substitutional Hf on the Si site near the interface of orthorhombic Hf0.5Zr0.5O2(100) on amorphous SiO2, 1.0 Å into the amorphous SiO2 from interface 2, at a site bonded to 5 O | HSE06 (remark: one site in one model; a metastable level; this method missed its lab check) | CTL (+1/0) relative to the o-Hf0.5Zr0.5O2 VBM: 1.28 eV | (+1/0) transition level below the conduction band minimum of orthorhombic Hf0.5Zr0.5O2: 4.29 eV | +1/0 CTL referenced to the VBM of amorphous SiO2: 1.76 eV | EC − Et (+1/0, a-SiO2): 5.71 eV